Computed values

BaSrO2 [P4/mmm, no. 123]
functional: r2SCAN
band center of the strongest IR absorption: 78 cm^-1
I_IR of the strongest band: 891 km/mol
total infrared intensity: 2777 km/mol
ω_LO,max: 450 cm^-1

SnGeO4 [I41md, no. 109]
functional: r2SCAN
band center of the strongest IR absorption: 256 cm^-1
I_IR of the strongest band: 1328 km/mol
total infrared intensity: 4820 km/mol
ω_LO,max: 785 cm^-1

rubidium tetrafluoroaluminate (RbAlF4) [P4/mbm, no. 127]
functional: r2SCAN
band center of the strongest IR absorption: 334 cm^-1
I_IR of the strongest band: 599 km/mol
total infrared intensity: 1702 km/mol
ω_LO,max: 777 cm^-1

Ba4As2S [I-42d, no. 122]
functional: r2SCAN+rVV10 and r2SCAN
band center of the strongest IR absorption: 99 cm^-1
I_IR of the strongest band: 535 km/mol
total infrared intensity: 2340 km/mol
ω_LO,max: 207 cm^-1

MnAlF5 [C2/c, no. 15]
functional: r2SCAN+U and HSE06
band center of the strongest IR absorption: 653 cm^-1
I_IR of the strongest band: 598 km/mol
total infrared intensity: 2275 km/mol
ω_LO,max: 792 cm^-1

KMnGa2(PO4)3·2H2O [C2/c, no. 15]
functional: r2SCAN+U and HSE06
band center of the strongest IR absorption: 3523 cm^-1
I_IR of the strongest band: 2138 km/mol
total infrared intensity: 18025 km/mol
ω_LO,max: 3546 cm^-1

BaLa2S4 [I-42d, no. 122]
functional: r2SCAN+rVV10 and r2SCAN
band center of the strongest IR absorption: 151 cm^-1
I_IR of the strongest band: 1205 km/mol
total infrared intensity: 3602 km/mol
ω_LO,max: 304 cm^-1

Ba2CrSbO6 [Fm-3m, no. 225]
functional: r2SCAN+U and HSE06
band center of the strongest IR absorption: 286 cm^-1
I_IR of the strongest band: 5183 km/mol
total infrared intensity: 9632 km/mol
ω_LO,max: 711 cm^-1

La(SeO3)F [P-1]
functional: r2SCAN
band center of the strongest IR absorption: 646 cm^-1
I_IR of the strongest band: 994 km/mol
total infrared intensity: 3604 km/mol
ω_LO,max: 878 cm^-1

Nb2Se9 [P-1, no. 2]
functional: r2SCAN+rVV10 and r2SCAN
band center of the strongest IR absorption: 74 cm^-1
I_IR of the strongest band: 152 km/mol
total infrared intensity: 554 km/mol
ω_LO,max: 326 cm^-1

GdNbO4 [P2/c]
functional: r2SCAN and HSE06
band center of the strongest IR absorption: 650 cm^-1
I_IR of the strongest band: 1542 km/mol
total infrared intensity: 6719 km/mol
ω_LO,max: 849 cm^-1

antimony telluride iodide (SbTeI) [C2/m, no. 12]
functional: r2SCAN+rVV10 and r2SCAN
band center of the strongest IR absorption: 46 cm^-1
I_IR of the strongest band: 336 km/mol
total infrared intensity: 684 km/mol
ω_LO,max: 179 cm^-1